Task: estimate the r2SCAN result for KSrAs [P4/nmm].
Answer: relative energy of the half-Heusler phase 31 meV atom⁻¹

Task: estimate the r2SCAN result for NaBaP [P6_3/mmc].
Answer: relative energy of the half-Heusler phase -12 meV atom⁻¹

Task: estimate the r2SCAN result for RbNaO [P4/nmm].
Answer: relative energy of the half-Heusler phase 179 meV atom⁻¹